First-principles data

LuTaN2O (space group Ima2, #46) by PBEsol → volume 12.0 Å³ per atom
ordered Hf0.25Ti0.75 (space group Cmcm, #63) by mBEEF (remark: doubtful: it includes the strain energy of another functional's geometry) → energy of formation 0.03 eV per atom
α-Ga2O3 (space group R-3c), +1% biaxial strain in the (10-10) plane by r2SCAN → lowest optical phonon at the zone centre (negative if imaginary) 152.3 cm⁻¹, mean lattice thermal conductivity at 300 K 13.35 W/(m K), lattice thermal conductivity across the c axis at 300 K 12.44 W/(m K), lattice thermal conductivity along the c axis at 300 K 15.18 W/(m K), mean lattice thermal conductivity at 300 K with a single isotope of each element 13.45 W/(m K) [experimental value: unstrained Ga2O3 (β, C2/m): thermal conductivity 0.2 W/(cm K), thermal conductivity 21 W/(m K)]
HgBe3Se3Te (space group P3m1) by r2SCAN → density 5.646 g/cm³, mean distance to the nearest neighbour 2.319 Å, lattice constant a 3.556 Å, lattice constant c 15.90 Å, mean distance from the Be site to its 4 nearest neighbours 2.229 Å
magnesium cadmium mercury telluride (Mg2Cd3HgTe6) (space group P3m1, #156) by HSE06 → calculated band gap 1.28 eV
RbZnAs (space group P-6m2) by r2SCAN → mean electron mass 0.08 electron masses
InGa4P2As3 (space group R3m, #160), under biaxial strain of -1.2% in the (0001) plane by PBEsol → calculated band gap 0.60 eV
zinc metagermanate (space group Amm2, #38) by LDA → calculated smallest direct gap 1.510 eV
Ga2TeS (space group P63mc), +2.4% biaxial strain in the (0001) plane, other dimensions held by DSH → calculated band gap 1.75 eV
LuAgO (space group P4/nmm) by HISS (remark: without LO-TO splitting) → top optical phonon 579 cm⁻¹
Ba4RhAsBrCl (space group P2/m) by PET-MAD-S 1.6 (machine-learned potential) → volume 35.7 Å³ per atom
lanthanum copper arsenide (LaCuAs) (space group P63/mmc, #194) by optPBE-vdW → density of states within about 0.2 eV of the Fermi level 0.833 states/eV per atom
intermetallic YZn4Ag (space group F-43m, #216) by PBEsol (remark: doubtful: the cell is unstable against strain in DFT) → elastic constant C11 49.91 GPa, elastic constant C12 107.5 GPa, elastic constant C44 31.86 GPa
ordered Zr1.5Ti0.5Pd (space group Amm2, #38) by HSE06 → density of states within about 0.4 eV of the Fermi level 0.553 states/eV per atom, shear modulus (Hill average) 51.45 GPa, Young's modulus (Hill average) 136.8 GPa, highest zone-centre vibration of the computed cell 252.1 cm⁻¹, energy of mixing from Zr2Pd and Ti2Pd in the I4/mmm structure 30.61 meV/atom, Poisson's ratio (Hill average) 0.329
intermetallic HfFeIrTl (space group F-43m, #216) by PBEsol → density of states within about 0.2 eV of the Fermi level 0.362 states/eV per atom, mean Fermi velocity 2.361 10⁵ m/s, shear modulus (Hill average) 79.55 GPa, Young's modulus (Hill average) 210.6 GPa, elastic constant C11 270.7 GPa, elastic constant C12 163.7 GPa
Sr2Ga3Al4Si (space group P-4m2) by r²SCAN+rVV10 (remark: doubtful: it includes the strain energy of another functional's geometry) → energy of formation -0.37 eV per atom